Hf5ZrS3 in R3 by PBEsol => near-Fermi-level density of states (DOS, window half-width ≈ 0.2 eV) 0.299 states/eV per atom, isotropic shear modulus μ (Hill approximation) 59.25 GPa, VRH Young's modulus 156.1 GPa, elastic stiffness coefficient c11 211.7 GPa, elastic stiffness coefficient c12 90.24 GPa, elastic stiffness coefficient c13 116.1 GPa
TiRu2Al5 in Pmmm by r²SCAN+rVV10 => near-Fermi-level density of states (DOS, window half-width ≈ 0.2 eV) 0.296 states/eV per atom
VSiP in P4/nmm, lattice parameters set to TaSiP values by LDA => near-Fermi-level density of states (DOS, window half-width ≈ 0.2 eV) 0.291 states/eV per atom
NbPt in Pm-3m by vdW-DF-cx => near-Fermi-level density of states (DOS, window half-width ≈ 0.2 eV) 1.513 states/eV per atom, mean Fermi speed 4.472 10⁵ m/s